Simulation summary

DFT (PBEsol) run on V7Mn5C4 (P4/mmm) finished: net magnetization = 0.1 Bohr magnetons per atom
DFT (r2SCAN) run on HgSe2S4 (C2) finished: gravimetric O2 uptake in the first step = 6.6 %
r2SCAN+U run on Ni2ScNbO6 (P-1) finished: ρ = 5.40 g/cm^3, ΔE vs. competing phases = 35 meV/atom
r2SCAN+rVV10 run on BiAl3O6 (Cmc21) finished: volume = 12 Å³/atom
PBEsol+DMFT at 600 K with a fixed double counting, paramagnetic run on ScFe3C (Pm-3m), double counting: fixed, bands: pbesol, kelvin: 600 finished: DMFT gap in the paramagnetic phase = 0.0 eV, DMFT mass enhancement = 2.20, γ_DMFT per f.u. = 40.1 mJ/(mol K²), max. long-lived local moment mz (DMFT, PM phase) = 0.83 μ_B, maximum DMFT instantaneous local moment √⟨m_z²⟩ = 1.93 μ_B
DFT (r2SCAN) run on Ti6Ge5 (Ibam), (010) face finished: WF = 4.5 eV
DFT (r2SCAN) run on SrZn2MoN4 (P41212) finished: calculated band gap = 2.0 eV
HSE06+D3 run on K4NaBi11Fe12O38 (F-43m) finished: highest magnetic moment on any atom = 3.89 μ_B, μ0M = 0.00 T, energy of the lowest non-ferromagnetic order relative to the ferromagnetic state = -171 meV per magnetic atom
DFT (r2SCAN) run on Li6O2(O2) (P2/m) finished: ΔE vs. competing phases = 52 meV/atom, cohesion energy = 3.83 eV/atom
r2SCAN+rVV10 run on Nb3As4 (Cm) finished: ρ = 7.40 g/cm^3, ΔE vs. competing phases = 176 meV/atom, cohesion energy = 5.21 eV/atom, total DOS at the Fermi energy = 0.36 per eV per atom
r2SCAN+U run on Sr4Ni2O7 (Cmce) finished: compression modulus = 109 GPa
a learned potential, harmonic, on a structure that the potential relaxed and DFT didn't run on silver antimony sulfide (R-3m) finished: lowest Γ-point optical phonon frequency from a machine-learned potential (negative if imaginary) = 11 cm⁻¹, highest zone-centre mode wavenumber from an ML force field neglecting LO/TO splitting = 259 cm⁻¹, lowest phonon frequency at cell-doubling wavevectors from a machine-learning potential (negative if imaginary) = -101 cm⁻¹, most negative phonon frequency (MLIP, 0 if no imaginary modes) = -101 cm⁻¹, phonon ω_max (MLIP) = 276 cm⁻¹
DFT (r2SCAN) run on Nb2V4O9 (P3c1), (01-13) face (remark: may be polar) finished: surface energy = 1.5 J/m2
r2SCAN+rVV10 run on Ta3Bi5 (P4/mmm) finished: volume = 28 Å³/atom
DFT (r2SCAN) run on Ge3Si (R-3) finished: volume = 20 Å³/atom
DFT (r2SCAN) run on Ag2HgZnBr4 (I-42m), (110) face finished: valence band maximum below the vacuum level = 6.0 eV
DFT (r2SCAN) run on ZrSi2N4 (Cmce) finished: formation energy from the elements = -1.2 eV/atom
DFT (r2SCAN) run on Ba3Bi4 (C2/m), no spin finished: ρ = 7.37 g/cm^3, cohesion energy = 3.14 eV/atom, total DOS at the Fermi energy = 0.531 per eV per atom
PBEsol+DMFT at 600 K with a fixed double counting, paramagnetic run on V3PdSb4 (Cmcm), double counting: fixed, kelvin: 600 finished: DMFT gap in the paramagnetic phase = 0.0 eV, DMFT mass enhancement = 3.40, γ_DMFT per f.u. = 72.2 mJ/(mol K²), max. long-lived local moment mz (DMFT, PM phase) = 1.70 μ_B, maximum DMFT instantaneous local moment √⟨m_z²⟩ = 2.46 μ_B
DFT (r2SCAN) run on Nb4VTe4 (Cm) finished: elastic shear modulus = 30 GPa, modulus of elasticity = 75 GPa
DFT (r2SCAN) run on MnGaAl2As4 (I-42m) finished: highest magnetic moment on any atom = 3.92 μ_B, μ0M = 0.25 T, magnitude of the spin polarization at the Fermi level = 100 %, energy of the lowest non-ferromagnetic order relative to the ferromagnetic state = 33 meV per magnetic atom
DFT (r2SCAN) run on K2GeH6 (Fm-3m) finished: relative mass loss Δm/m0 on full H2 removal = 3.86 %
DFT (r2SCAN) run on InAlN2 (I-42d) finished: volume = 13 Å³/atom
DFT (r2SCAN) run on Li4MoO5 (P-1), (001) surface finished: valence band maximum below the vacuum level = 5.9 eV